Simulation summary

Compound; Symmetry; System; Functional; Remark; Result
Ba2MgAl3Ge4; P-4m2; neutral Ge vacancy (site 2 of 3), 30-atom cell, from the pure elements; DFT-PBEsol; -; formation energy 0.98 eV
monoclinic CaNi2In2; #12; (0 1 0) facet, 11.9 Å thick film; HSE12s; -; calculated band gap 0.00 eV
monoclinic Ga2AlP3; #9; -; DFT-HSE06; -; "calculated widest gap near the Fermi level 2.282 eV; calculated gap between filled and empty levels 2.282 eV"
rhombohedral RuTlF6; #166; (11-20) facet, 7.7 Å thick film; DFT-HSE06; -; electron affinity 6.18 eV
tetragonal protactinium tetrachloride (PaCl4); #141; (0 0 1) facet, 7.5 Å thick film; PET-OMat-S (machine-learned potential); -; surface energy 0.04 J/m2
HfZr2V2N5; R-3m; neutral N vacancy (next to 3 Hf and 3 V), 40-atom cell; DFT-r2SCAN; doubtful; "mean outward shift of the defect site's first shell of neighbours 0.020 Å; largest shift of a host atom 0.038 Å"
monoclinic TaSn3S4Se4; #6; point defect Te_Se (site 1 of 3), 1 in every 8 substituted; optB88-vdW; -; density of states within about 0.4 eV of the Fermi level 0.245 states/eV per atom
monoclinic Ag4Cu5; #8; -; DFT (LDA); -; density of states within about 0.4 eV of the Fermi level 0.289 states/eV per atom
shandite Co3Sn2Se2; #166; neutral point defect Co_Se, 28 atoms per supercell; r2SCAN+rVV10; -; "density of states within about 0.4 eV of the Fermi level 0.406 states/eV per atom; spin polarisation near the Fermi level -13.52 %; largest spin moment on one atom 2.038 μB"
monoclinic WMoSSe3; #11; nanosheet, 1-layer slab; rev-vdW-DF2; doubtful; ionization potential 5.71 eV
trigonal Ti2Mo2S5Se3; #156; neutral point defect V_S (site 4 of 5), 36 atoms per supercell; GFN1-xTB (tight binding); doubtful: it relaxed to a cell whose proportions differ from the given one's by over 8%; density of states within about 0.4 eV of the Fermi level 0.603 states/eV per atom
tetragonal CoAgCu4; #99; (1 1 0) facet, 5.5 Å thick film; DFT-PBEsol; -; "density of states within about 0.2 eV of the Fermi level 0.670 states/eV per atom; largest spin moment on one atom 1.755 μB"